Crystal & Space group & System & Method & Remark & Result \\
\hline
pristine GaAs(110) & - & etch step *GaBr + HBr(g) → *GaBr-Br + H (on 1 As), where Br is shared with Ga (HBr splitting its H-Br bond; once the site has reacted with 1 HBr), computational cell spanning 1.35 nm² in the surface plane & HSE06-D3(BJ)//r2SCAN+rVV10 & its k-points omit Γ, so the gap may be too wide & calculated electronic band gap of the thin slab prior to the step, with surface states included 2.05 eV; vacuum-aligned HOMO level of the starting slab -5.94 eV; position of the slab's lowest empty level prior to reaction, with the vacuum level set to zero -3.89 eV; calculated post-reaction thin-slab bandgap (products adsorbed, surface states included) 2.01 eV \\
hexagonal La2O3 & P-3m1 & Ti on La's site, charge 0, spin 1/2, about Cs symmetry, nucleus: La with 7 O at 2.34 to 2.77 Å, 3.44 Å from the atom with the most spin & HSE06 hybrid DFT & hardly checked against measurements for such a metal; the isotropic part lacks core polarization & ¹³⁹La A-tensor principal component (smallest in magnitude) 27.1 MHz; intermediate-magnitude principal value of the HFC tensor A(¹³⁹La) 28.9 MHz; lanthanum-139 principal hyperfine constant A$_{zz}$ (largest in magnitude) 29.3 MHz \\
Si3Ge (P-4m2) with Tl on 3.12% of the Ge sites (3.8×10²⁰ cm⁻³) & - & ordered alloy, periodic array of neutral dopants, at the undoped r2SCAN lattice, no spin-orbit coupling & HSE06 on r2SCAN geometries & not checked against measurements & fraction of spectral weight remaining in the unfolded band at the Fermi surface (FS) 67 %; Tl character of the band at the Fermi surface 9.2 %; projected weight of the undoped band on the atom to be replaced, at the Fermi surface 1.1 % \\
4H-silicon carbide & - & pair made of a silicon-on-carbon antisite defect and hydrogen in an interstitial position, C_h site, net magnetic moment 1 μB at q = 0 and 0 μB at q = -1, not the lowest-energy form but a metastable one at q = -1 & HSE06 + one-dimensional multiphonon theory & one charge is never the lowest (negative U); such values missed their lab check badly, and real capture can be far faster & direct nonradiative multiphonon electron capture cross section at T = 300 K, initial charge state 0 7.9e-16 cm²; direct nonradiative multiphonon electron capture cross section at T = 150 K, initial charge state 0 1e-15 cm²; direct nonradiative multiphonon electron capture cross section at T = 450 K, initial charge state 0 7.8e-16 cm²; C$_n$ (300 K, direct multiphonon capture, defect charge q = 0 before capture) 1.6e-08 cm³/s; E$_σ$ for electron capture near 300 K, initial charge state q = 0 0.00 eV \\
a-SiOₓ with x = 1.75 and one extra Co atom & - & in charge state +1, mean value across supercells & r2SCAN meta-GGA & the glass is a bond-switching model & saddle-point net spin moment for migration 2 Bohr magnetons; first-neighbor distance of Co at the saddle point for migration 2.00 angstrom; strain energy of the amorphous host at the migration saddle point 0.64 eV \\
H transfer to the surface (Si$_3$H$_8$* → SiH$_3$SiHSiH$_3$* + H*) on the Si-terminated NbSi$_2$(10-12) slab with a preadsorbed I layer of 5.2 atoms nm⁻² & - & 1.53 nm² of surface per periodic cell & r2SCAN+rVV10//rev-vdW-DF2 & not checked against measurements; an adsorbed state may be short-lived; the surface itself rearranges; the layer rearranges into a higher form than its reference, and a lower one may exist & ΔE$_{rxn}$ (species adsorbed separately) -0.50 eV \\
amorphous InGaZnO_x (In/Ga/Zn molar ratio 3/1/2) & - & metal with a share of the trapped electrons at an O vacancy holding one H (charge -1; with two electrons trapped on metals) & r2SCAN meta-GGA & such values missed their lab check, which had only other elements; a learned potential made the glass; most sites may ionize in a larger cell; some sites aren't minima in HSE06; some sites include a lasting rearrangement of the glass; most sites are probably less stable than at charge +1 & average of abs(C_Q) for indium-115 over the 4 sites where it is bound to 4 O and 1 H 262 MHz; unsigned ¹¹⁵In QCC (C_Q), avg. of the 7 sites with In–O CN of 5 239 MHz \\
substitutional platinum on an iridium site in a-Ir$_{45}$Ta$_{55}$ & - & mean of the per-site values & r2SCAN meta-GGA & not checked against measurements; a learned potential made the glass; only 2 sites gave a value; sites were chosen for an easy hop of the host's atom & binding energy to a neighboring Ir vacancy (positive = attractive) 0.06 eV; migration barrier into a neighboring Ir vacancy 0.96 eV \\
Ni(TMEDA)Cl$_2$* + AlH$_3$* → Ni(TMEDA)Cl* + AlH$_3$Cl* on Al-terminated Ni$_2$Al$_3$(10-11) & - & tmeda: tetramethylethylenediamine & harmonic transition-state theory on r2SCAN+rVV10//rev-vdW-DF2 & the same calculation in rev-vdW-DF2 missed its lab check on barriers; an earlier saddle may be higher & log10(k$_f$/s⁻¹) at 200 °C, per site at unit coverages 5.1; log10(k$_f$/s⁻¹) at 300 °C, per site at unit coverages 6.5; log10(k$_f$/s⁻¹) at 400 °C, per site at unit coverages 7.4; common logarithm of the rate constant of the back reaction in s⁻¹ per site, at 300 °C and unit coverages 2.1 \\
2H-aluminum nitride & - & pair made of aluminum-site hafnium and hydrogen in an interstitial position, charge +1, spin 1/2, about Cs symmetry, nucleus: N with 4 Al at 1.89 to 1.90 Å, 2.29 Å from the atom with the most spin & DD-PBE0 on HSE06 geometries & this charge is never the stable one & ¹⁴N Fermi contact hyperfine constant 8.20 MHz; nitrogen-14 anisotropic hyperfine parameter (A∥ − a)/2 3.60 MHz; ¹⁴N nuclear quadrupole coupling constant -0.10 MHz; spin density integrated over the atom's Voronoi cell 0.065 electrons \\
Br transfer to the surface (MoO$_2$Br$_2$* → MoO$_2$Br* + Br*) on the Si-terminated Mo$_3$Si(110) slab with a preadsorbed I layer of 5.9 atoms nm⁻² & - & 1.35 nm² of surface per periodic cell & harmonic transition-state theory on rev-vdW-DF2 & this method missed its lab check on clean surfaces' barriers; the barrier may be far too high, as the path may not begin at the reactant's lowest pose; the layer rearranges into a higher form than its reference, and a lower one may exist; only an estimate, as no saddle converged; may be too fast, as any rise to the separated fragments isn't counted & log10 γ (reaction probability per gas-phase collision with the surface, no blocking by the layer, 300 °C) -4.1 \\
a-Zr$_2$Al$_2$O$_7$ & - & reaction Al-O + HCl → Al-Cl + H-O of one molecule with one Al-O bond, for one 2.08 Å bond taken as typical, with O (coordinated to 2 Al and 2 Zr, at 91°, 94° and 109° to the bond) displaced from the attacked Al (5-fold coordinated by O) & r2SCAN+rVV10 & a learned potential made the glass; other bonds change too; the molecule falls apart with no barrier & ΔZPE of reaction (vs. free molecule + bare glass) 0.18 eV \\
rearranged form of fluorinated β-Ga2O3(010), with terminal F and bridging F & - & recoil ejection of O from the surface, one trajectory, O atom with 3 O-Ga bonds to the surface, 1.75 Å down from the highest atom, given 12.45 eV at 50° from the outward surface normal, random unshadowed azimuth, cell area 1.37 nm², T = 0 K & r2SCAN molecular dynamics & - & instantaneous E$_k$ of O in the surface-normal direction at 6.87 fs 4.39 eV; instantaneous E$_k$ of O in the surface-normal direction at 14.79 fs 2.48 eV; instantaneous E$_k$ of O in the surface-normal direction at 25.26 fs 1.91 eV; instantaneous E$_k$ of O in the surface-normal direction at 36.03 fs 1.43 eV; instantaneous E$_k$ of O in the surface-normal direction at 48.69 fs 0.98 eV; instantaneous E$_k$ of O in the surface-normal direction at 66.17 fs 0.68 eV \\
amorphous InGaZnO_x (In/Ga/Zn molar ratio 3/1/1) & - & O atom (neighbours Ga at 1.87 Å (which has 5 O), Zn at 1.91 Å (4 O), In at 2.07 Å (6 O); 2.4 Å from the defect) at an O vacancy holding one H (charge +1; as H on metal; the missing O was bonded to 1 In and 2 Ga; nearest metals Ga at 1.9 Å, Ga at 2.2 Å, In at 2.8 Å, In at 3.4 Å and In at 3.5 Å) & HSE06 ΔSCF on r2SCAN geometries & not checked against measurements; a learned potential made the glass; without the cell's charged background, about 0.2 eV higher per unit of positive charge & ΔBE(O 1s) relative to the O mean in the defect-free film -0.35 eV \\
wurtzite GaN & P63mc & Ca on Ga's site next to Fe on Ga's site, charge 0, spin 2, about Cs symmetry, nucleus: Ga with 4 N at 1.93 to 1.98 Å, 3.13 Å from the atom with the most spin, mean of 2 alike & DD-PBE0 on HSE06 geometries & - & ⁶⁹Ga quadrupole coupling constant 13.5 MHz; spin density integrated over the atom's Voronoi cell 0.006 electrons \\
T-phase (P42/nmc) ZrO$_2$ (101) film with 6 layers of metal ions and vacuum on both sides & - & hkl with respect to a = 3.6 Å, b = 3.6 Å, c = 5.2 Å, both faces with 2 adsorbed H$_2$O, 2 Gd on Zr sites and 1 O vacancy per 45 Å² supercell, dopants at the film centre & r2SCAN+rVV10 & not checked against measurements; sensitive to the arrangement of H; the k-mesh can miss a band edge; 4f levels left out & depth of the valence band maximum below the higher of the two surface vacuum levels 6.88 eV; ionisation energy on the lower-vacuum-level side 6.50 eV; electron affinity referenced to the higher of the slab's two vacuum levels 2.67 eV; electron affinity χ at the face with the lower vacuum level 2.29 eV; calculated energy gap (counting any surface states) 4.21 eV \\